Computed values

mTASK run on Pb2HgS3 [C2/m], (001) surface, 12.0 Å film finished: ionisation energy = 4.38 eV
HISS+SOC run on RhIn2S4 [Imma, #74], N dopant on a S site (N_S) (next to 3 In and 1 Rh), 1 in 16 finished: density of states within about 0.4 eV of the Fermi energy = 0.202 states/eV per atom
HSE12s run on Pt8In [I4/mmm, #139] finished: calculated E_gap = 0.00 eV
PBEsol run on Na2SiTeO6 [R3, #146], vanadium dopant on a Te site, 1 in 4 finished: calculated maximum gap around the Fermi energy = 2.235 eV, calculated HOMO-LUMO energy gap ΔEHL = 0.257 eV
LDA run on Sr4Ag [Fdd2] (remark: doubtful: it includes the strain energy of another functional's geometry) finished: formation enthalpy = -0.07 eV per atom
HSE06 run on La3MnGa3Ge2(10-10) surface [P-62m, #189], 12.4 Å film (remark: not the ground state; doubtful: it includes the strain energy of another functional's geometry) finished: γ_surf = 1.04 J/m2
PET-OMat-S (machine-learned potential) run on La2FeO4 [I4/mmm, #139] finished: bulk modulus B0 = 116 GPa
HSEsol run on GaAl2N3(100) surface [C2/m, #12], 12.3 Å film finished: electron affinity (EA) = 2.21 eV
HSE06 run on VCu5Al2 [Pmmm, #47], neutral vanadium vacancy (Vac_V), 32-atom cell finished: density of states within about 0.4 eV of the Fermi energy = 0.221 states/eV per atom, spin polarization near EF = -4.45 %, total spin moment ms of the cell = 2.611 μ_B, largest local spin magnetic moment μ_spin = 2.442 μ_B
HSE06 run on AgCu2Cl4 [P-42m, #111], Hg dopant on a Cu site (Hg_Cu), 1 in 8 (remark: doubtful: it includes the strain energy of another functional's geometry) finished: energy of substitution = -0.52 eV
r2SCAN run on ScAg8Zn2, film, in (110) orientation,, about 8 Å thick (on the ordered crystal's own axes), with Au for the outermost Ag finished: density of states within about 0.2 eV of the Fermi energy = 0.388 states/eV per atom
HSE03 run on WAlN2 [P3m1], neutral W-on-Al antisite (site 1 of 2), 32-atom cell finished: density of states within about 0.4 eV of the Fermi energy = 0.174 states/eV per atom